compound; symmetry; case; method; remark; result
ScTaP2; P63/mmc; -; GGA-PBE; doubtful: it includes the strain energy of another functional's geometry; heat of formation -1.12 eV atom⁻¹
FeS; F-43m; -; LDA (VWN); doubtful: it includes the strain energy of another functional's geometry; total energy with respect to the P63/mmc structure 33.14 meV/atom
HfTaNbC3; I4mm; -; SevenNet-l3i5 (machine-learned potential); without LO-TO splitting; maximum zone-center phonon frequency (no LO-TO splitting) 654 1/cm
Sr2ZrRuO6; P4/mbm; uniaxially strained by +2% along [110]; optB88-vdW; -; atomic volume 13.3 Å^3/atom